DFT results

According to optB88-vdW, the (0 0 1) surface plane of michenerite (BiPdTe) (6.6 Å thick layer) (remark: doubtful: it includes the strain energy of another functional's geometry) has a surface energy per unit area of 0.56 J/m2.

At the DFT (r2SCAN) level, Rb3O4F (1 0 0) (space group No. 139) (4.0 Å thick layer) shows a surface energy per unit area of 0.30 J/m2.